Simulation summary

Formula  Space group  System  Theory  Result
BaIr2Cu  R3m  -2.4% biaxial strain in the (0001) plane  r²SCAN+SOC  density of states N(E) averaged over approximately E_F ± 0.2 eV 0.948 states/eV per atom; average Fermi velocity 2.738 10⁵ m/s; E_strain 31.27 meV per atom; direction-averaged in-plane stress σ_ip (positive for tension) -9.484 GPa
HfZrC  Pmn2₁  -  BEEF-vdW  density of states N(E) averaged over approximately E_F ± 0.2 eV 0.671 states/eV per atom
TiRuAl2  Fm-3m  on the lattice of TiAgAl2  PBEsol  density of states N(E) averaged over approximately E_F ± 0.2 eV 1.173 states/eV per atom; average Fermi velocity 2.299 10⁵ m/s; spin polarisation near the Fermi level 56.05 %; maximum local spin moment 0.391 Bohr magnetons
LaZn4In  Cmmm  on the lattice of LaCu4In  HSE06  density of states N(E) averaged over approximately E_F ± 0.2 eV 0.216 states/eV per atom